Computed values

Calculations on orthorhombic CrPd6Ru2 [Immm] with MS-B86bl (remark: doubtful: it includes the strain energy of another functional's geometry) yield a formation energy referenced to the I4/mmm phases of CrRu8 and CrPd8 of 89.19 meV/atom.